DFT results

At the transition-state theory on HSE06-D3(BJ)//r2SCAN+rVV10 level, the reaction O-[C5H5N]* + MoO2Cl2 → O-MoOCl2(O[C5H5N])* at a full inhibitor layer of pyridine (bound by pyridine → C5H4N* + H*; 2.0 per nm²), less one molecule per cell, on Mo native oxide, modeled as a-MoO3 with 4.1 OH/nm² (1.46 nm² supercell, gas pressure 10 Pa) (remark: not checked against measurements; a lower path may exist; a structure isn't fully relaxed; from a constrained structure, not a true saddle; its electronic state is in doubt; one patch of a glass that a learned potential made; the product can fall back, so it assumes a further step that takes 1 s; with estimated vibrations) shows a log10(net TOF / s⁻¹) at 250 °C, without competing reactions of -18.8, a log10(net TOF / s⁻¹) at 400 °C, without competing reactions of -15.5 and a log10(net TOF / s⁻¹) at 550 °C, without competing reactions of -15.1.
At the transition-state theory on optB88-vdW//r2SCAN+rVV10 level, the reaction [C6H6N]* + RuCpEt(CO)2 → Et* + [C6H6N]Ru(C5H5)(CO)2 (RuCpEt(CO)2 = dicarbonyl(cyclopentadienyl)(ethyl)ruthenium) at a full inhibitor layer of aniline (bound by aniline → C6H6N* + ½ H2; 5.4 per nm²), less one molecule per cell, on pristine Cu(111) (1.48 nm² supercell, gas pressure 10 Pa) (remark: not checked against measurements; a lower path may exist; a surface atom is drawn up, over an unknown barrier; from a constrained structure, not a true saddle; the final products' energy is unknown; with estimated vibrations) shows a log10(net TOF / s⁻¹) at 150 °C, without competing reactions of -38.9, a log10(net TOF / s⁻¹) at 250 °C, without competing reactions of -31.8 and a log10(net TOF / s⁻¹) at 350 °C, without competing reactions of -27.0.
At the transition-state theory on optB88-vdW//r2SCAN+rVV10 level, the reaction W(CO)6 → W(CO)5* + CO* at a full inhibitor layer of aniline (bound by aniline → C6H6N* + ½ H2; 2.7 per nm²), less one molecule per cell, on pristine W(110) (1.48 nm² supercell, gas pressure 10 Pa) (remark: not checked against measurements; from a constrained structure, not a true saddle; other bonds change too; the top may be a constrained point on the way into the layer; with estimated vibrations) shows a log10(net TOF / s⁻¹) at 150 °C, without competing reactions of 4.0, a log10(net TOF / s⁻¹) at 250 °C, without competing reactions of 3.5 and a log10(net TOF / s⁻¹) at 350 °C, without competing reactions of 3.0.
At the transition-state theory on rev-vdW-DF2//r2SCAN+rVV10 level, the reaction Si(OH)(OtBu)3 → Si(OH)(OtBu)2* + OtBu* (Si(OH)(OtBu)3 = tris(tert-butoxy)(hydroxy)silane) at a full inhibitor layer of aniline (bound by aniline → C6H6N* + ½ H2; 2.6 per nm²) on pristine Mo(110) (1.54 nm² supercell, gas pressure 10 Pa) (remark: not checked against measurements; from a constrained structure, not a true saddle; the final products' energy is unknown; with estimated vibrations) shows a log10(net TOF / s⁻¹) at 150 °C, without competing reactions of -53.1, a log10(net TOF / s⁻¹) at 250 °C, without competing reactions of -43.7 and a log10(net TOF / s⁻¹) at 350 °C, without competing reactions of -37.3.
At the transition-state theory on HSE06-D3(BJ)//r2SCAN+rVV10 level, the reaction Si-H* + Hf(NEtMe)4 → Si-NEtMe* + HfH(NEtMe)3 (Hf(NEtMe)4 = tetrakis(ethylmethylamido)hafnium) on α-cristobalite SiO2(101) (Si-H coverage 4.9 nm⁻²) (1.63 nm² supercell, gas pressure 10 Pa) (remark: r2SCAN+rVV10 missed its lab check on sticking probabilities; an unconfirmed saddle; with estimated vibrations) shows a log10(net TOF / s⁻¹) at 150 °C, without competing reactions of -3.1, a log10(net TOF / s⁻¹) at 250 °C, without competing reactions of -3.7, a log10(net TOF / s⁻¹) at 350 °C, without competing reactions of -4.1 and a log10(net TOF / s⁻¹) at 450 °C, without competing reactions of -4.3.
At the transition-state theory on r2SCAN+rVV10 level, the reaction [C5HF6O2]* + HfCl4 → Cl* + [C5HF6O2]HfCl3* at a full inhibitor layer of hexafluoroacetylacetone (enol) (bound by Hhfac + OH* → C5HO2F6* + H2O; 2.5 per nm²), less one molecule per cell, on amorphous HfO2 with 6.7 OH per nm² (1.19 nm² cell, gas at 10 Pa) (remark: not checked against measurements; a lower path may exist; from a constrained structure, not a true saddle; in the adsorbed product the ligand only bridges to the surface; one patch of a glass that a learned potential made; the product can fall back, so it assumes a further step that takes 1 s; the reference layer relaxed to a lower form; the top may be a constrained point on the way into the layer; the top of the way in, as none of the reaction's own was located; with estimated vibrations) shows a log10(net TOF / s⁻¹) at 150 °C, without competing reactions of -7.3, a log10(net TOF / s⁻¹) at 250 °C, without competing reactions of -6.0 and a log10(net TOF / s⁻¹) at 350 °C, without competing reactions of -5.5.
According to transition-state theory on optB88-vdW//r2SCAN+rVV10, the reaction Si-H* + B2H6 → Si-B2H5* + H2 on Si0.5Ge0.5(100)-(2×1), with one H on each dimer atom (1.22 nm² cell, gas at 10 Pa) (remark: r2SCAN+rVV10 missed its lab check on sticking probabilities; an approximate top, which may be no true saddle; one random arrangement of the alloy; with estimated vibrations) has a log10(net TOF / s⁻¹) at 150 °C, without competing reactions of -15.8, a log10(net TOF / s⁻¹) at 250 °C, without competing reactions of -12.4, a log10(net TOF / s⁻¹) at 350 °C, without competing reactions of -10.0 and a log10(net TOF / s⁻¹) at 450 °C, without competing reactions of -8.3.
At the transition-state theory on ωB97M-V//r2SCAN+rVV10 level, the reaction Ru(dmpd)* + H2 → RuH* + Hdmpd on amorphous Ta2O5 with 4.7 OH per nm², carrying the product of O-H* + Ru(dmpd)2 → O-Ru(dmpd)* + Hdmpd (1.27 nm² cell, gas at 10 Pa) (remark: not checked against measurements; one patch of a glass that a learned potential made; the precursor's own reaction is doubtful; the product can fall back, so it assumes a further step that takes 1 s; the reference surface relaxed to a lower form; the saddle covers only part of the step; the slab has a lower form) shows a log10(net TOF / s⁻¹) at 150 °C, without competing reactions of -8.4, a log10(net TOF / s⁻¹) at 250 °C, without competing reactions of -8.9, a log10(net TOF / s⁻¹) at 350 °C, without competing reactions of -9.3 and a log10(net TOF / s⁻¹) at 450 °C, without competing reactions of -9.6.
At the transition-state theory on r2SCAN+rVV10 level, the reaction O-H* + MoCl5 → O-MoCl4* + HCl at a full inhibitor layer of butanal (bound by butanal + H* → C4H9O*; 3.0 per nm²), less one molecule per cell, on hydroxylated monoclinic ZrO2(-111), with 4.5 bridging OH per nm² (1.33 nm² cell, gas at 10 Pa) (remark: not checked against measurements; with estimated vibrations) shows a log10(net TOF / s⁻¹) at 250 °C, without competing reactions of 4.1, a log10(net TOF / s⁻¹) at 400 °C, without competing reactions of 4.1 and a log10(net TOF / s⁻¹) at 550 °C, without competing reactions of 4.0.
At the transition-state theory on optB88-vdW//r2SCAN+rVV10 level, the reaction [C2H3O2]* + Ru(acac)3 → acac* + [C2H3O2]Ru(acac)2* (Ru(acac)3 = tris(acetylacetonato)ruthenium) at a full inhibitor layer of acetic acid (bound by AcOH → C2H3O2* + ½ H2; 7.6 per nm²), less one molecule per cell, on bare Ru(0001) (1.57 nm² cell, gas at 10 Pa) (remark: not checked against measurements; from a constrained structure, not a true saddle; its electronic state is in doubt; the final products' energy is unknown; with estimated vibrations) shows a log10(net TOF / s⁻¹) at 150 °C, without competing reactions of -59.8, a log10(net TOF / s⁻¹) at 250 °C, without competing reactions of -49.6 and a log10(net TOF / s⁻¹) at 350 °C, without competing reactions of -42.8.
At the transition-state theory on rev-vdW-DF2//r2SCAN+rVV10 level, the reaction Ge-H* + MoOCl4 → Ge-Cl* + MoHOCl3 on Ge(100)-(2×1), with one H on each dimer atom (1.28 nm² cell, gas at 10 Pa) (remark: this method missed its lab check on sticking probabilities; an electron probably moves on adsorption) shows a log10(net TOF / s⁻¹) at 150 °C, without competing reactions of 0.6, a log10(net TOF / s⁻¹) at 250 °C, without competing reactions of 0.4, a log10(net TOF / s⁻¹) at 350 °C, without competing reactions of 0.4 and a log10(net TOF / s⁻¹) at 450 °C, without competing reactions of 0.3.
According to transition-state theory on HSE06-D3(BJ)//r2SCAN+rVV10, the reaction Ru(C5H5)(CO)2* + H2 → RuH(C5H5)(CO)2* + H* (with that H on an atom that held the fragment) on β-Si3N4(0001) with 6.0 OH and 6.0 NH per nm², carrying the product of O-H* + RuCpEt(CO)2 → O-Ru(C5H5)(CO)2* + C2H6 (1.50 nm² supercell, gas pressure 10 Pa) (remark: not checked against measurements; a by-product's leaving isn't counted; a product has no bond to the surface, and might desorb; other bonds change too; the slab has a lower form) has a log10(net TOF / s⁻¹) at 150 °C, without competing reactions of -13.7, a log10(net TOF / s⁻¹) at 250 °C, without competing reactions of -10.4, a log10(net TOF / s⁻¹) at 350 °C, without competing reactions of -8.2 and a log10(net TOF / s⁻¹) at 450 °C, without competing reactions of -6.6.
According to transition-state theory on ωB97M-V//r2SCAN+rVV10, the reaction [C6H6N]* + GaCl3 → Cl* + [C6H6N]GaCl2 at a full inhibitor layer of aniline (bound by aniline + OH* → C6H6N* + H2O; 4.5 per nm²), less one molecule per cell, on a-Al2O3 with an OH site density of 7.2 sites/nm² (1.11 nm² supercell, gas pressure 10 Pa) (remark: not checked against measurements; from a constrained structure, not a true saddle; one patch of a glass that a learned potential made; the slab has a lower form; with estimated vibrations) has a log10(net TOF / s⁻¹) at 150 °C, without competing reactions of 0.5, a log10(net TOF / s⁻¹) at 250 °C, without competing reactions of 2.3 and a log10(net TOF / s⁻¹) at 350 °C, without competing reactions of 2.3.
According to transition-state theory on rev-vdW-DF2//r2SCAN+rVV10, the reaction [C4H9S]* + HfCl4 → Cl* + [C4H9S]HfCl3 at a full inhibitor layer of butanethiol (bound by BuSH + OH* → C4H9S* + H2O; 5.5 per nm²), less one molecule per cell, on hydroxyl-covered wurtzite ZnO(0001) (bridging OH coverage 5.6 nm⁻²) (1.44 nm² supercell, gas pressure 10 Pa) (remark: not checked against measurements; no saddle was found; other bonds change too; the adsorbed product is only the whole precursor, with a bridging ligand; the polar slab has an unscreened field; the products lie above the transition state; with estimated vibrations) has a log10(net TOF / s⁻¹) at 150 °C, without competing reactions of -10.2, a log10(net TOF / s⁻¹) at 250 °C, without competing reactions of -7.1 and a log10(net TOF / s⁻¹) at 350 °C, without competing reactions of -5.0.
At the transition-state theory on optB88-vdW//r2SCAN+rVV10 level, the reaction [C4H9S]* + TiI4 → I* + [C4H9S]TiI3* at a full inhibitor layer of butanethiol (bound by BuSH → C4H9S* + ½ H2; 5.6 per nm²), less one molecule per cell, on clean TiN(100) (1.78 nm² supercell, gas pressure 10 Pa) (remark: not checked against measurements; from a constrained structure, not a true saddle; in the adsorbed product the ligand only bridges to the surface; other bonds change too; the product can fall back, so it assumes a further step that takes 1 s; the reference layer relaxed to a lower form; the top is only an upper limit; the top may be a constrained point on the way into the layer; the top of the way in, as none of the reaction's own was located; with estimated vibrations) shows a log10(net TOF / s⁻¹) at 250 °C, without competing reactions of -22.8, a log10(net TOF / s⁻¹) at 400 °C, without competing reactions of -20.7 and a log10(net TOF / s⁻¹) at 550 °C, without competing reactions of -19.4.
According to transition-state theory on HSE06-D3(BJ)//r2SCAN+rVV10, the reaction O-[C3H9Si]* + HfCl4 → O-HfCl3* + [C3H9Si]Cl at a full inhibitor layer of (dimethylamino)trimethylsilane (bound by SiMe3(NMe2) + H* → SiC3H9* + C2H7N; 3.4 per nm²) on Si(100)-(2×1), with one OH and one H on each dimer, and every OH on the same side of the row (1.18 nm² cell, gas at 10 Pa) (remark: not checked against measurements; from a constrained structure, not a true saddle; the final products' energy is unknown; with estimated vibrations) has a log10(net TOF / s⁻¹) at 150 °C, without competing reactions of -36.6, a log10(net TOF / s⁻¹) at 250 °C, without competing reactions of -29.8 and a log10(net TOF / s⁻¹) at 350 °C, without competing reactions of -25.2.
At the transition-state theory on optB88-vdW//r2SCAN+rVV10 level, the reaction MoO2Br* + H2 → MoHOBr(OH)* on disordered RuO2 layer on Ru(0001), with 3.8 OH per nm² (a model of ruthenium's native oxide), carrying the product of O-H* + MoO2Br2 → O-MoO2Br* + HBr (1.57 nm² cell, gas at 10 Pa) (remark: not checked against measurements; its electronic state is in doubt; one patch of a glass that a learned potential made; the product can fall back, so it assumes a further step that takes 1 s; with estimated vibrations) shows a log10(net TOF / s⁻¹) at 150 °C, without competing reactions of -16.2, a log10(net TOF / s⁻¹) at 250 °C, without competing reactions of -15.4, a log10(net TOF / s⁻¹) at 350 °C, without competing reactions of -14.8 and a log10(net TOF / s⁻¹) at 450 °C, without competing reactions of -14.4.
At the transition-state theory on rev-vdW-DF2//r2SCAN+rVV10 level, the reaction HfCp(NMe2)3 → Hf(C5H5)(NMe2)2* + NMe2* (HfCp(NMe2)3 = (cyclopentadienyl)tris(dimethylamido)hafnium) on clean TiC(100) (1.21 nm² supercell, gas pressure 10 Pa) (remark: this method missed its lab check on sticking probabilities; a higher saddle may lie on the way; crowded by its periodic images; the product can fall back, so it assumes a further step that takes 1 s; the saddle covers only part of the step; the saddle may be that of another motion) shows a log10(net TOF / s⁻¹) at 150 °C, without competing reactions of -1.1, a log10(net TOF / s⁻¹) at 250 °C, without competing reactions of -4.7, a log10(net TOF / s⁻¹) at 350 °C, without competing reactions of -7.1 and a log10(net TOF / s⁻¹) at 450 °C, without competing reactions of -8.8.
At the transition-state theory on optB88-vdW//r2SCAN+rVV10 level, the reaction O-[C6H11]* + HfCl4 → O-HfCl3* + [C6H11]Cl* at a full inhibitor layer of 3-hexyne (bound by hexyne + H* → C6H11*; 2.8 per nm²), less one molecule per cell, on w-CoO(0001) with a bridging OH density of 5.7 × 10¹⁴ cm⁻² (Co native oxide model) (1.40 nm² supercell, gas pressure 10 Pa) (remark: not checked against measurements; an unconfirmed saddle; other bonds change too; the product can fall back, so it assumes a further step that takes 1 s; this method nearly closes the oxide's gap; with estimated vibrations) shows a log10(net TOF / s⁻¹) at 150 °C, without competing reactions of -20.8, a log10(net TOF / s⁻¹) at 250 °C, without competing reactions of -14.4 and a log10(net TOF / s⁻¹) at 350 °C, without competing reactions of -11.0.
According to transition-state theory on HSE06-D3(BJ)//r2SCAN+rVV10, the reaction Mo(PhEt)* + H2 → MoH(PhEt·H)* on amorphous WO3 with 4.1 OH per nm² (a model of tungsten's native oxide), carrying the product of Mo(PhEt)2 → Mo(PhEt)* + PhEt (1.46 nm² supercell, gas pressure 10 Pa) (remark: not checked against measurements; a higher saddle may lie on the way; a lower path may exist; one patch of a glass that a learned potential made; the precursor's own reaction is doubtful; the product can fall back, so it assumes a further step that takes 1 s; with estimated vibrations) has a log10(net TOF / s⁻¹) at 150 °C, without competing reactions of -13.5, a log10(net TOF / s⁻¹) at 250 °C, without competing reactions of -12.9, a log10(net TOF / s⁻¹) at 350 °C, without competing reactions of -12.5 and a log10(net TOF / s⁻¹) at 450 °C, without competing reactions of -12.1.
According to transition-state theory on optB88-vdW//r2SCAN+rVV10, the reaction MoO2Br* + H2 → MoHO2* + HBr on Cu2O(100) with 5.6 bridging OH per nm² (a model of copper's native oxide), carrying the product of O-H* + MoO2Br2 → O-MoO2Br* + HBr (1.43 nm² cell, gas at 10 Pa) (remark: not checked against measurements) has a log10(net TOF / s⁻¹) at 150 °C, without competing reactions of -13.9, a log10(net TOF / s⁻¹) at 250 °C, without competing reactions of -10.7, a log10(net TOF / s⁻¹) at 350 °C, without competing reactions of -8.6 and a log10(net TOF / s⁻¹) at 450 °C, without competing reactions of -7.0.
According to transition-state theory on r2SCAN+rVV10, the reaction C2H3O2* + H2 → AcOH + H* at a full inhibitor layer of acetic acid (bound by AcOH → C2H3O2* + ½ H2; 7.2 per nm²) on pristine Pt(111) (1.67 nm² supercell, gas pressure 10 Pa) (remark: this method missed its lab check on layers' densities and losses; a bond of the adsorbed molecule is much longer than in the gas) has a log10(net TOF / s⁻¹) at 150 °C, without competing reactions of 1.1, a log10(net TOF / s⁻¹) at 250 °C, without competing reactions of 1.4, a log10(net TOF / s⁻¹) at 350 °C, without competing reactions of 1.7 and a log10(net TOF / s⁻¹) at 450 °C, without competing reactions of 1.9.